First-principles data

HSE06 on r²SCAN geometries run on amorphous Si4O5N2 with one added Co atom, mean over cells' lowest sites (remark: not checked against measurements; a learned potential made the glass; charge or spin leaves the guest in some cells; an electronic state is unsure; inside a band) finished: (3+/2+) triple donor level above the valence band = -1.01 eV
DD-r²SCAN run on HfO2 (Pca21), Si on Hf's site next to Ti on Hf's site, in its lowest form at each charge (remark: not checked against measurements) finished: acceptor ionization energy (0/-) = 4.22 eV, pressure coefficient of the energy separation from the VBM up to the (0/-1) level = 5 meV/GPa, pressure coefficient of EC − ε(0/-1) = 6 meV/GPa
DD-r²SCAN run on 4H-silicon carbide, chlorine–gallium defect pair (Cl_C–Ga_Si), in its lowest form at each charge (remark: its two charges lie on unlike sites or axes; not checked against measurements) finished: (2+/+) double donor level above the valence band = 2.27 eV, pressure coefficient of the energy separation from the VBM up to the (+2/+1) level = 8 meV/GPa, pressure coefficient of EC − ε(+2/+1) = -5 meV/GPa
r²SCAN with HSE06 band edges run on luzonite Ga0.75Al0.25As (P-43m), gallium-site lithium (Li_Ga), an ordered alloy (remark: may be too deep; only probably shallow) finished: acceptor ionization energy (0/-) = 0.04 eV, (0/-) acceptor level below the conduction band = 1.63 eV
DD-RSH-CAM run on zinc(II) selenide (ZnSe), zinc-site rhodium (Rh_Zn) (remark: less sure for a partly filled d or f shell) finished: (+/0) donor level above the valence band = 0.28 eV, donor ionization energy (+/0) = 2.80 eV, acceptor ionization energy (0/-) = 2.22 eV, (0/-) acceptor level below the conduction band = 0.86 eV
HISS run on carbon (C) (Fd-3m), arsenic–hydrogen defect pair (As_C–H_i), net spin 1 μB at charge +1 and 0 μB at charge 0, in a metastable form at charge 0 (remark: the pair isn't bound at some charges; this method missed its lab check) finished: (+/0) donor level above the valence band = 3.19 eV, donor ionization energy (+/0) = 2.83 eV
DD-r²SCAN run on ordered Hf0.5Zr0.5O2 (Pc), scandium–vacancy defect pair (Sc_Hf–V_O), on the O site with 2 Hf + 2 Zr neighbours at a mean 2.19 Å, net spin 1 μB at charge 0 and 0 μB at charge -1, in a metastable form at charge 0 finished: acceptor ionization energy (0/-) = 4.50 eV, (0/-) acceptor level below the conduction band = 1.83 eV
DD-RSH-CAM run on ordered GeSe0.25S0.75 (P-1), germanium-site palladium (Pd_Ge), an ordered alloy, on the 2i site with 2 S + 1 Se neighbours at a mean 2.48 Å (remark: less sure for a partly filled d or f shell) finished: acceptor ionization energy (0/-) = 0.57 eV, (0/-) acceptor level below the conduction band = 1.00 eV, (-/2-) double acceptor level above the valence band = 1.00 eV, (-/2-) double acceptor level below the conduction band = 0.57 eV
r²SCAN with HSE06 band edges run on polar orthorhombic zirconium oxide, iron interstitial (Fe_i) (remark: a lower state may be missing; less sure for a partly filled d or f shell; the host's gap may be too narrow) finished: (-/2-) double acceptor level above the valence band = 5.06 eV, (-/2-) double acceptor level below the conduction band = 0.44 eV
DD-r²SCAN run on silicon (Si), platinum–oxygen defect pair (Pt_Si–O_i), net spin 1 μB at charge +1 and 0 μB at charge 0 finished: (+/0) donor level above the valence band = 0.11 eV, donor ionization energy (+/0) = 1.04 eV
HISS run on α-aluminium oxide, tungsten interstitial (W_i), net spin 1 μB at charge +3 and 2 μB at charge +2, in a metastable form at charge +3 (remark: one charge is never the lowest (negative U); the same atoms are lower as another defect; this method missed its lab check) finished: (3+/2+) triple donor level above the valence band = 3.80 eV, (3+/2+) triple donor level below the conduction band = 5.65 eV
DD-r²SCAN run on aluminum nitride (AlN), hafnium–lithium defect pair (Hf_Al–Li_Al), in its lowest form at each charge (remark: not checked against measurements) finished: (+/0) donor level above the valence band = 1.24 eV, pressure coefficient of the energy separation from the VBM up to the (+1/0) level = -4 meV/GPa, pressure coefficient of EC − ε(+1/0) = 48 meV/GPa
DD-RSH-CAM run on ordered Mg0.75Cd0.25Te (P-43m), tellurium-site boron (B_Te), an ordered alloy (remark: spin-orbit coupling matters here, and is left out; a charge may not be stable) finished: (4+/3+) transition level above the valence band = 0.37 eV, (4+/3+) transition level below the conduction band = 2.98 eV
HSE06 run on ordered Ga0.5Al0.5Sb (P-4m2), boron interstitial (B_i), an ordered alloy (remark: a lower state may be missing; the guest may have taken a host atom's site; spin-orbit coupling matters here, and is left out; this method missed its lab check) finished: (+/-) transition level above the valence band = 0.76 eV, (+/-) transition level below the conduction band = 0.33 eV
r2SCAN run on beta-gallia, oxygen interstitial (O_i), net spin 1 μB at charge -1 and 0 μB at charge -2, in a metastable form at charge -2 (remark: one charge is never the lowest (negative U); this method missed its lab check) finished: (-/2-) double acceptor level above the valence band = 2.27 eV, (-/2-) double acceptor level below the conduction band = 0.75 eV
HSE06 on r²SCAN geometries run on Pt interstitial in hydrogenated amorphous silicon nitride (a-SiN:H, 20 at.% H), mean over cells' lowest sites (remark: not checked against measurements; the glass is a bond-switching model; charge or spin leaves the guest in some cells) finished: acceptor ionization energy (0/-) = 3.78 eV
r2SCAN run on wurtzite GaN (P63mc), vacancy of Ga next to interstitial F, net spin 0 μB at charge -2 and 1 μB at charge -3 (remark: one charge is never the lowest (negative U); this method missed its lab check) finished: (2-/3-) triple acceptor level above the valence band = 2.17 eV, (2-/3-) triple acceptor level below the conduction band = 0.19 eV
r2SCAN run on anatase titania (I4_1/amd), oxygen-site nitrogen (N_O), net spin 2 μB at charge +3 and 1 μB at charge +2, in a metastable form at charge +3 (remark: one charge is never the lowest (negative U); a lower electronic state was found; this method missed its lab check) finished: (3+/2+) triple donor level above the valence band = 0.56 eV, (3+/2+) triple donor level below the conduction band = 1.97 eV
DD-PBE0 on r²SCAN geometries run on an extra Ni atom in hydrogenated amorphous silicon carbonitride (SiCN:H) with 21% H, mean over cells' lowest sites (remark: not checked against measurements; the glass is a bond-switching model; the guest binds to a flaw of the glass in some cells) finished: (2+/+) double donor level above the valence band = 1.51 eV, (+/0) donor level above the valence band = 1.65 eV, acceptor ionization energy (0/-) = 2.59 eV
DD-RSH-CAM run on alpha-quartz germanium oxide, germanium-site beryllium (Be_Ge) (remark: not converged with the cell's size; the carriers may be the host's own; a charge may not be stable; the host's gap may be too wide) finished: (4+/3+) transition level above the valence band = 1.44 eV, (4+/3+) transition level below the conduction band = 6.94 eV
HSE06 run on low quartz (silicon dioxide), tin–hydrogen defect pair (Sn_Si–H_i), in its lowest form at each charge (remark: not checked against measurements) finished: (+/0) donor level above the valence band = 4.13 eV, pressure coefficient of the energy separation from the VBM up to the (+1/0) level = 147 meV/GPa, pressure coefficient of EC − ε(+1/0) = -42 meV/GPa
HSE06 run on hexagonal La2O3 (P-3m1), F on O's site next to Zr on La's site, in its lowest form at each charge (remark: not checked against measurements) finished: (+/0) donor level above the valence band = 4.68 eV, pressure coefficient of the energy separation from the VBM up to the (+1/0) level = 10 meV/GPa, pressure coefficient of EC − ε(+1/0) = -5 meV/GPa
DD-RSH-CAM run on GaAl3P4 (P-43m), Li on Ga's site, an ordered alloy (remark: not converged with the cell's size) finished: acceptor ionization energy (0/-) = 0.59 eV, (0/-) acceptor level below the conduction band = 1.87 eV, (-/2-) double acceptor level above the valence band = 0.93 eV, (-/2-) double acceptor level below the conduction band = 1.53 eV
HISS run on beta-silicon nitride, silicon-site technetium (Tc_Si), net spin 1 μB at charge -2 and 0 μB at charge -3, in a metastable form at charge -3 (remark: one charge is never the lowest (negative U); this method missed its lab check) finished: (2-/3-) triple acceptor level above the valence band = 6.47 eV, (2-/3-) triple acceptor level below the conduction band = 0.16 eV